crystal; functional; remark; thermochemical threshold energy at 0 K [eV]
gas-phase ion-pair formation e⁻ + InEt2Cl → InEtCl⁻ + C2H5⁺ + e⁻; B2GP-PLYP-D3(BJ)//ωB97X-D3(BJ); not checked against measurements; 8.39